Compound, Symmetry, Case, Theory, QTAIM charge of the Fe atom with the defect in the +1 charge state [e], QTAIM charge of the Fe atom with the defect in the 0 charge state [e], QTAIM charge of the Fe atom with the defect in the -1 charge state [e]
2H-MoTe2, P63/mmc, Fe on Mo's site, r2SCAN+rVV10, 0.41, 0.43, 0.45